{"formula": "monoclinic hafnium(IV) oxide", "sg": "P2_1/c, monoclinic", "case": "Ag-on-Hf substitution", "xc": "HSE06", "PL band width W(300 K) for hole capture by the -3 state [eV]": 0.67}
{"formula": "intermetallic Al3Y", "sg": "P6_3/mmc, hexagonal", "case": "paired Al and Y vacancies", "xc": "GGA-PBEsol", "remark": "the same calculation in r2SCAN missed its lab check on diffusion in compounds; a lower path may exist", "migration barrier in the basal plane [eV]": 2.31, "activation enthalpy of diffusion perpendicular to c, ΔH_f + ΔH_m, at stoichiometry and 300 °C [eV]": 5.72, "diffusion barrier within the basal plane with the lowest metastable state along the pathway as the energy zero [eV]": 2.24, "E_m along c [eV]": 1.63, "c-axis diffusion activation energy Q, E_f + E_m, stoichiometric composition at 300 °C [eV]": 5.05, "migration barrier along the c axis relative to the lowest metastable state on the path [eV]": 1.57}
{"formula": "amorphous InGaZnO_x (In/Ga/Zn molar ratio 1/3/2)", "case": "O atom (bonded to 1 In, 1 Ga and 2 Zn at 1.87 to 2.21 Å), quenched structure 4, no defects", "xc": "HSE06 on r2SCAN geometries", "remark": "such values missed their lab check; a learned potential made the glass", "¹⁷O quadrupolar coupling constant C_Q [MHz]": 2.73}
{"formula": "LiRhIn2", "sg": "Fm-3m", "case": "r2SCAN structure", "xc": "r2SCAN + Boltzmann transport with a constant relaxation time", "remark": "this method missed its lab check on Hall coefficients for a constant mean free path", "ordinary low-field Hall coefficient R_H at 295 K (negative for electrons) [×10⁻¹⁰ m³/C]": 1.17}
{"formula": "clean Mo(110)", "case": "S atom (bonded to 4 Mo of the surface) of reacted SF6 (split into S (on Mo) and 6 × F (on Mo)), at a coverage of 0.89/nm²", "xc": "PBEsol ΔSCF on r2SCAN+rVV10 geometries", "remark": "not checked against measurements; other products may be lower", "XPS chemical shift of S 2p3/2 vs. S bonded to 6 F in SF6(g) (adsorbate-free surface work function added) [eV]": -13.09}
{"formula": "splitting of chemisorbed SiCl3CH3 into adsorbed SiCl2CH3 and a chlorine adatom on Si-terminated TaSi2(10-12)", "xc": "RPBE//rev-vdW-DF2", "remark": "not checked against measurements", "reaction energy at infinite separation of the adsorbed species [eV]": -0.28}
{"formula": "4H-SiC", "sg": "P63mc", "case": "N on C's site next to interstitial H, on the quasi-cubic site of C, net spin 1 μB at charge +1 and 0 μB at charge 0", "xc": "r²SCAN", "remark": "one charge is never the lowest (negative U); the carrier changes its orbital on the way; from an extrapolated curve; such barriers missed their lab check, and real ones can be far lower", "classical hole capture barrier at charge 0 from the configuration coordinate diagram [eV]": 0.12}
{"formula": "first intermediate (IM1) in the aqueous reaction of the OH⁻ ion with Si(NHSiH3)2(NH2)-NHSiH3 (silicon nitride cluster model, Si-N cleavage)", "case": "3 further explicit waters, etchant at 1 mol/L, associative path; at this point: adduct", "xc": "ωB97M-V/SMD//B3LYP-D4", "Wiberg bond index of the Si–N bond to the leaving group": 0.72, "IAO charge on the central Si atom [e]": 1.68, "q_IAO(leaving N) [e]": -1.17, "WBI of the newly formed Si–O bond": 0.46}
{"formula": "columbium", "sg": "Im-3m, cubic", "xc": "HSE06", "remark": "not checked against measurements", "G/A (ballistic) across (001) [×10¹⁵ S/m²]": 1.90, "G/A (ballistic) across (110) [×10¹⁵ S/m²]": 1.83, "G/A (ballistic) across (111) [×10¹⁵ S/m²]": 1.84, "orientation-averaged ballistic conductance per unit area [×10¹⁵ S/m²]": 1.86}
{"formula": "orthorhombic (Pca2_1) Hf0.5Zr0.5O2(001) ferroelectric capacitor with Ti-terminated TiN(111) electrodes at zero bias", "case": "8 cation planes thick, ordered alloy, rock-salt TiN strained to fit the film, abrupt single-domain model, polarization counted from cubic fluorite, with Ti in place of all the outermost cations at its top interface, polarized toward the top interface, planes counted from the interface that the polarization points away from", "xc": "r2SCAN+rVV10", "remark": "not checked against measurements; the film became distorted at an interface", "average cation Bader charge in cation layer 7 [e]": 2.62, "average cation Bader charge in cation layer 8 [e]": 1.56}
{"formula": "amorphous SiO2 terminated with free OH groups at 1.4 per nm²", "case": "etch step (*O)3Si(OH) + HF(g) → (*O)3SiF + H2O(g) (HF replacing OH), Si site with initial Si-O bond lengths of 1.62, 1.64, 1.64 and 1.66 Å, cleavage of the 1.62 Å bond, 1.45 nm² surface cell", "xc": "RPBE//r2SCAN+rVV10", "remark": "not checked against measurements; one patch of a glass that a learned potential made; one site of one small amorphous model; other bonds change too; the surface is metastable, as it has a lower form", "energy of reaction for infinitely separated reactants and products [eV]": -0.46, "energy of the adsorbed products relative to the separated reactants [eV]": -0.31, "desorption energy of the gas-phase product [eV]": -0.14}
{"formula": "gaseous TeF2", "case": "name: tellurium difluoride", "xc": "CCSD(T)//ωB97X-D3(BJ)", "remark": "not checked against measurements", "vertical ionisation energy (VIE) [eV]": 9.32, "adiabatic ionisation potential (AIP) [eV]": 9.23, "vertical first electron affinity [eV]": 0.69, "E(neutral) − E(anion) at the anion's equilibrium geometry [eV]": 3.10}